NaO (P63/mmc)
functional: r²SCAN
lattice parameter along the a axis: 3.680 angstrom
unit-cell edge length c: 8.325 angstrom

In<sub>3</sub>PAs<sub>2</sub> (Pm, No. 6), In-site Zn (ZnIn) (site 4 of 6), 1 of 12 replaced
functional: r²SCAN
lattice parameter along the a axis: 7.326 angstrom
b-axis length: 4.231 angstrom
unit-cell edge length c: 10.44 angstrom
mean dopant-site bond length (CN = 4): 2.463 angstrom
change in average atomic volume: -2.100 %

A15 Cr<sub>3</sub>Si, Cr-site Cu (CuCr), 1 of 24 replaced
functional: r²SCAN
lattice parameter along the a axis: 4.486 angstrom
mean dopant-site bond length (CN = 14): 2.620 angstrom
change in average atomic volume: 0.409 %

AuCr<sub>4</sub>GaS<sub>8</sub> (F-43m, No. 216)
functional: r²SCAN
remark: not the ground state
lattice parameter along the a axis: 10.08 angstrom

rock salt NbC, Nb-site W (WNb), 1 of 16 replaced
functional: r²SCAN
lattice parameter along the a axis: 4.473 angstrom
mean dopant-site bond length (CN = 6): 2.213 angstrom
change in average atomic volume: -0.591 %

Pd<sub>2</sub>MnTe<sub>4</sub> (I4<sub>1</sub>/amd, No. 141), Te-site As (AsTe), 1 of 16 replaced
functional: GGA-PBEsol
lattice parameter along the a axis: 7.793 angstrom
unit-cell edge length c: 10.99 angstrom
mean dopant-site bond length (CN = 4): 2.499 angstrom
change in average atomic volume: -1.768 %

KCrS2 (P-3m1)
functional: HSE
lattice parameter along the a axis: 3.627 angstrom
unit-cell edge length c: 7.220 angstrom
density ρ: 3.133 g/cm³
mean nearest-neighbour distance: 2.622 angstrom
minimum atomic pair distance r<sub>min</sub>: 2.449 angstrom

Ca<sub>2</sub>PtO<sub>4</sub> (Cmmm, No. 65), O-site S (SO) (4-fold site), 1 of 16 replaced
functional: HSE
lattice parameter along the a axis: 6.718 angstrom
b-axis length: 9.471 angstrom
unit-cell edge length c: 3.234 angstrom
mean dopant-site bond length (CN = 2): 2.332 angstrom
change in average atomic volume: 2.337 %